Calculated properties

We ran one-shot HSE06 on r2SCAN+rVV10 orbitals and geometries on an isolated slab with 8 metal-atom layers built from bulk ferroelectric Pca21 ZrO₂ in the (011) orientation (c as the polar axis, uptake of 3 H₂O per surface in a 38 Å² cell) (remark: not checked against measurements; sensitive to the arrangement of H; the k-mesh can miss a band edge) and found that its electron affinity from the bulk CBM at the positive polar surface is 0.81 eV and its bulk-based EA of the negatively polarized surface is 2.86 eV. When a free-standing (110) film of 6 cation layers cut from tetragonal (P42/nmc) HfO2 (indexed on a 3.6 × 3.6 × 5.2 Å cell, with 2 × (O replaced by NH) on each face per 26 Å² cell) is calculated with r2SCAN+rVV10 (remark: not checked against measurements; it may have no barrier to the lower form; sensitive to the arrangement of H; only metastable; the k-mesh can miss a band edge), the electron affinity (EA) based on the bulk conduction band edge, averaged over the top and bottom surfaces is 1.38 eV. We ran r2SCAN+rVV10 on a free-standing (101) film of 8 cation layers cut from polar orthorhombic (Pca21) Hf0.5Zr0.5O2 (polar axis c, Hf and Zr in alternate planes, with 1 × (F⁻ added on the positive face and H⁺ added on the negative face) per 37 Å² cell) (remark: not checked against measurements; sensitive to the arrangement of H; the k-mesh can miss a band edge) and found that its electron affinity from the bulk CBM at the positive polar surface is 2.49 eV and its bulk-based EA of the negatively polarized surface is 1.65 eV.